At the HSE level, tetragonal AgGa<sub>3</sub>P<sub>2</sub>Se<sub>2</sub> (P-4m2, no. 115) shows a calculated bandgap of 1.64 eV.
According to HSE, rhombohedral InMgSrZn (R3m, no. 160) has an enthalpy of formation of -0.22 eV per atom.